crystal	space group	system	functional	remark	result
SrNiAs$_{2}$	#15	Ge on the As site (GeAs) (4-fold site), sublattice concentration 1/16	PET-OMat-S (machine-learned potential)	-	substitution energy 0.3 eV
FeTi$_{2}$Si$_{2}$	#12	-	PET-OMat-S (machine-learned potential)	-	Voigt–Reuss–Hill shear modulus 88.31 GPa; polycrystalline Young's modulus (Hill) 223.9 GPa; polycrystalline Poisson's ratio ν (Hill average) 0.268; aggregate compressional wave velocity V$_{P}$ 7.523 km s⁻¹; v$_{t}$ (polycrystal) 4.238 km s⁻¹; Debye temperature derived from elastic moduli 582.0 K
Y2Se3	Fddd	(001) surface, 18.1 Å film	HISS	doubtful: it includes the strain energy of another functional's geometry	surface formation energy 0.5 J/m^2
Ir$_{2}$CuZn$_{5}$	#139	-	r2SCAN+D3(BJ)-ATM+SOC	doubtful	density of states within about 0.4 eV of the Fermi energy 0.329 states/eV per atom
Co2GeSi	R3	neutral Co vacancy (site 3 of 4), 32-atom cell, from the pure elements	DFT (PBEsol)	-	formation energy E$_{f}$ 1.3 eV
Be$_{2}$HgZnS$_{4}$	#8	-	MACE-MPA-0 (machine-learned potential)	without LO-TO splitting	maximum zone-center phonon frequency (no LO-TO splitting) 541 1/cm
LaTl$_{5}$S$_{4}$	#12	-	r2SCAN+rVV10+SOC	doubtful: it includes the strain energy of another functional's geometry	formation enthalpy -0.9 eV/atom
InAl$_{4}$Sb$_{5}$(100) surface	#119	t$_{film}$ = 4.4 Å	hybrid DFT (HSE06)	-	surface formation energy 0.5 J/m^2
MgScCuZn	F-43m	(110) surface, 6.8 Å film	DFT (r2SCAN)	-	mean distance to the closest neighbouring atom 2.716 Å; z$_{max}$ − z$_{min}$ of the slab's atomic positions 4.636 Å; minimum interatomic distance 2.618 Å
LaRhPdSi$_{2}$(100) surface	#119	t$_{film}$ = 6.2 Å	hybrid DFT (HSE06)	-	workfunction 3.8 eV
C15 ScIr$_{2}$	-	Mg on the Sc site (MgSc), sublattice concentration 1/8	MACE-MPA-0 (machine-learned potential)	-	substitution energy 1.5 eV
PtSeTe	#11	-	LDA+SOC	-	density of states within about 0.2 eV of the Fermi energy 0.366 states/eV per atom
Ir$_{3}$Cu$_{4}$Al$_{3}$(100) surface	#10	t$_{film}$ = 11.3 Å	hybrid DFT (HSE06)	-	theoretical VBM–CBM gap 0.0 eV
Sn$_{6}$Ge$_{7}$Si$_{3}$	#6	-	vdW-DF-cx	-	theoretical energy separation between the highest filled and lowest empty states 0.000 eV
GaB3N3P	P3m1	(11-20) surface, 7.2 Å film	optPBE-vdW	-	IP 4.9 eV
Al$_{5}$P$_{3}$As$_{2}$	#5	neutral vacant P site (VP) (site 2 of 2), calculated in a cell of 30 atoms	hybrid DFT (HSE06)	-	average outward displacement of the defect's nearest neighbors -0.200 Å; maximum host-atom displacement 0.300 Å
Sn$_{2}$Si$_{5}$(001) surface	#12	hydrogen-terminated film, 9.2 Å thick	hybrid DFT (HSE06)	-	IP 4.9 eV
BeCd$_{3}$S$_{2}$Te$_{2}$(11$\bar{2}$0) surface	#160	t$_{film}$ = 8.4 Å	DFT (r2SCAN)	-	IP 5.8 eV
Sc$_{2}$BiTe	#160	neutral interstitial C (C$_{i}$), calculated in a cell of 28 atoms	DFT (r2SCAN)	-	density of states within about 0.4 eV of the Fermi energy 0.473 states/eV per atom
ilmenite-type ZnGeO3	R-3	Fe substituting for Zn, 1 in 8	hybrid DFT (HSE06)	doubtful	theoretical largest spacing between adjacent energy levels near the Fermi level 1.974 eV
KBaTa$_{2}$O$_{6}$	#225	neutral native K interstitial (K$_{i}$), relative to the pure elements, supercell of 30 atoms	DFT (r2SCAN)	doubtful	formation energy E$_{f}$ 6.2 eV
Ag$_{3}$O$_{4}$	-	(010) surface slab, about 9 Å thick, with nitrogen in place of the outermost oxygen	DFT (PBEsol)	-	density of states within about 0.2 eV of the Fermi energy 0.415 states/eV per atom
SrPdP(11$\bar{2}$0) surface	#187	t$_{film}$ = 10.2 Å	DFT (r2SCAN)	-	density of states within about 0.2 eV of the Fermi energy 0.547 states/eV per atom
W$_{2}$AlInO$_{8}$	#47	-	DFT (PBEsol)	-	theoretical VBM–CBM gap 0.0 eV